DFT results

[derived from AMSET without the carriers' screening of phonons (r2SCAN's bands fitted to HSE06's, with spin-orbit coupling), and from the phonons' Boltzmann equation (r2SCAN)] cubic C₃Y₄ (I4̄3d, cubic): peak figure of merit with electrons at 600 K for the lattice scaled from 300 K = 0.24